Simulation summary

Al₂HfO₆Sr (P4/mmm) was studied in DFT (PBEsol), where its conduction-band effective mass equals 0.55 m₀.

cubic F₆Rb₂Si (Fm3̄m) (+0.5% [001] uniaxial strain) was studied in DFT (PBEsol), where its conduction-band effective mass equals 0.53 m₀.